{"compound": "Zn2AuSbO6", "space_group": "Cccm", "method": "r2SCAN+rVV10", "net magnetization [μB per atom]": 0.0}